YPd₂Al₃ (No. 191), +1.5% biaxial strain in the (10-10) plane by DFT (r2SCAN) -> density of states within about 0.2 eV of the Fermi level 0.394 states/eV per atom, energy relative to the unstrained cell 6.164 meV/atom, mean in-plane stress, positive in tension 3.664 GPa
V₂Ir₃Ga (No. 123) by SevenNet-l3i5 (machine-learned potential) -> lowest optical phonon at the zone centre (negative if imaginary) 44.87 cm⁻¹
Ga4AlBN2As4 (Cm) by DFT (PBEsol) -> bulk modulus 94 GPa
YScPdPt (Amm2) by DFT (PBEsol) -> density of states within about 0.2 eV of the Fermi level 0.672 states/eV per atom, mean Fermi velocity 4.169 10⁵ m/s, shear modulus (Hill average) 33.69 GPa, Young's modulus (Hill average) 91.66 GPa, Drude plasma energy (mean over directions) 4.254 eV, resistivity times mean free path, ρλ (mean over directions) 13.05 10⁻¹⁶ Ω m²
ordered SnHg₂Se₂.₅Te₀.₅ (No. 156) by DFT (r2SCAN) -> lowest optical phonon at the zone centre (negative if imaginary) 18.96 cm⁻¹
IrRh2Zn (Cmmm) by DFT (PBEsol) -> volume 14 Å³/atom
ZrCoBi (No. 216), +1% uniaxial strain along [110] by DFT (r2SCAN) -> volume 20 Å³/atom
Zr₂TiRh₉ (No. 164) by GAM -> density of states within about 0.4 eV of the Fermi level 1.017 states/eV per atom
Na₂TeI₆ (No. 162) by rVV10 -> energy of formation -1.0 eV/atom
stannite-type Ag₂ZnSnS₄ by hybrid DFT (HSE06) -> energy of formation -0.5 eV/atom
ordered In₀.₅Ga₀.₅As₀.₂₅P₀.₇₅ (No. 160) by hybrid DFT (HSE06) -> theoretical smallest direct gap 0.766 eV
ordered In₀.₆Al₀.₄P₀.₄Sb₀.₆ (No. 160), -1.5% biaxial strain in the (0001) plane by SevenNet-0 (machine-learned potential) -> volume 29 Å³/atom
TiSnTe₄ (No. 82) by PET-OMAD-S (machine-learned potential) (remark: without LO-TO splitting) -> top optical phonon 291 cm-1
K₂CdSiSe₄ (No. 82) by r2SCAN+D3(BJ) -> static permittivity 11
V₂MoFe (No. 225) by SevenNet-0 (machine-learned potential) -> energy of formation -0.1 eV/atom
ilmenite-type MnGeO₃ (No. 148) by BLYP (remark: doubtful: it includes the strain energy of another functional's geometry) -> energy of formation -1.5 eV/atom
Y₃Sc₂InN₆ (No. 156) by DFT (PBEsol) -> elastic Debye temperature 624.3 K
AlSb (P42/mnm) by hybrid DFT (HSE06) -> theoretical band gap 1.3 eV; vs experiment: AlSb (phase not stated): band gap 1.6 eV (indirect, conduction minimum near X)
PtIr₂Cu₃ (No. 187), +2.25% biaxial strain in the (0001) plane by HSE03 -> volume 14 Å³/atom
ZrTa₂Rh₉ (No. 164), -1% uniaxial strain along [11-20] by PET-OMat-S (machine-learned potential) -> energy relative to the unstrained cell 1.749 meV/atom, uniaxial stress, positive in tension -3.820 GPa
GeS2 (Fdd2) by mBJ -> theoretical smallest direct gap 3.534 eV
GaAl₂PBi₂ (No. 156) by DFT (PBEsol) -> bulk modulus 50 GPa
ordered Ga₀.₂₅Al₀.₇₅N (No. 215), +1.5% biaxial strain in the (111) plane by PBEsol on HSE06 bands + spin-orbit coupling -> electron mobility at 300 K (mean over directions) 448.6 cm²/(V s), electron mobility at 300 K (in the strained plane, on average) 473.1 cm²/(V s), electron mobility at 300 K (normal to the strained plane) 399.7 cm²/(V s), hole mobility at 300 K (in the strained plane, on average) 16.59 cm²/(V s); vs experiment: Ga0.25Al0.75N (alloy, P63mc): electron mobility 23.3 cm²/(V s) (film, 8.1e+18 carriers per cm³, n-type, Si-doped)
WNi3In2 (P4/mmm) by DFT (PBEsol) -> volume 14 Å³/atom